{"formula": "CF₂TbY", "sg": "P3m1", "xc": "DFT-r2SCAN", "NN Y–F separation [Å]": 2.38, "NN Tb–F separation [Å]": 2.39, "NN Y–C separation [Å]": 2.52}
{"formula": "Ba₂MoN₅Nb", "sg": "Cmc2₁", "xc": "DFT-r2SCAN", "NN Mo–N separation [Å]": 1.76, "NN Nb–N separation [Å]": 1.82, "NN Ba–N separation [Å]": 2.74}
{"formula": "Ba2Sr3Pd", "sg": "Immm", "xc": "DFT-r2SCAN", "NN Sr–Pd separation [Å]": 3.02, "NN Ba–Sr separation [Å]": 4.40}
{"formula": "HfZrSbAs", "sg": "P63mc", "xc": "DFT-r2SCAN", "NN Hf–As separation [Å]": 2.66, "NN Zr–As separation [Å]": 2.69, "NN Hf–Sb separation [Å]": 2.93}
{"formula": "Co₆Fe₂NiY₃", "sg": "R3̄m", "xc": "DFT-r2SCAN", "NN Fe–Co separation [Å]": 2.41, "NN Co–Ni separation [Å]": 2.51, "NN Y–Fe separation [Å]": 2.92, "NN Y–Co separation [Å]": 2.93}
{"formula": "Br₁₆Ca₃Pb₅", "sg": "Cm", "xc": "r²SCAN+rVV10", "NN Ca–Br separation [Å]": 2.88, "NN Pb–Br separation [Å]": 2.99}
{"formula": "AsKS₃", "sg": "P2₁", "xc": "r²SCAN+rVV10", "shortest S–S bond length [Å]": 2.04, "NN As–S separation [Å]": 2.14, "NN K–S separation [Å]": 3.27}
{"formula": "AuCaNiSi₂", "sg": "I4̄m2", "xc": "DFT-r2SCAN", "shortest Si–Si bond length [Å]": 2.38, "NN Au–Si separation [Å]": 2.44, "NN Ni–Si separation [Å]": 2.44, "NN Ca–Si separation [Å]": 3.16}
{"formula": "Ca₂NiO₆Ta", "sg": "P2₁/m", "xc": "r²SCAN+U", "NN Ta–O separation [Å]": 1.96, "NN Ni–O separation [Å]": 1.98, "NN Ca–O separation [Å]": 2.32}
{"formula": "BaZnS2", "sg": "Pnma", "xc": "r²SCAN+rVV10", "NN Zn–S separation [Å]": 2.23, "NN Ba–S separation [Å]": 3.09}
{"formula": "EuGe₃Ni", "sg": "I4mm", "xc": "DFT-r2SCAN", "NN Ni–Ge separation [Å]": 2.32, "NN Eu–Ge separation [Å]": 3.16}
{"formula": "LiBa3Os2O9", "sg": "P63/mmc", "xc": "DFT-r2SCAN", "NN Os–O separation [Å]": 1.88, "NN Li–O separation [Å]": 2.17, "NN Ba–O separation [Å]": 2.89}
{"formula": "MgO₆PtSc₂", "sg": "R3̄", "xc": "DFT-r2SCAN", "NN Pt–O separation [Å]": 2.02, "NN Sc–O separation [Å]": 2.05, "NN Mg–O separation [Å]": 2.08}
{"formula": "C₃Ge₃Nb₄Ti₂", "sg": "C2/c", "xc": "DFT-r2SCAN", "NN Ti–C separation [Å]": 2.14, "NN Nb–C separation [Å]": 2.18, "NN Ti–Ge separation [Å]": 2.69}
{"formula": "PdRhV₂", "sg": "P4/mmm", "xc": "DFT-r2SCAN", "NN V–Rh separation [Å]": 2.64, "shortest Pd–Pd bond length [Å]": 2.71}
{"formula": "B₂LaNiRu", "sg": "I4̄m2", "xc": "DFT-r2SCAN", "NN Ni–B separation [Å]": 2.07, "NN Ru–B separation [Å]": 2.07, "NN La–B separation [Å]": 3.13}